Computed values

PBEsol run on Mo4WNb in P-1 finished: volume = 16 Å3/atom
rVV10 run on Hf4S3Se3Te2 in P3m1 finished: volume = 26 Å3/atom
HSE06+D3(BJ) run on Sb2S2Te in Cm finished: volume = 25 Å3/atom
HISS run on W3Nb2V in P4/mmm finished: volume = 16 Å3/atom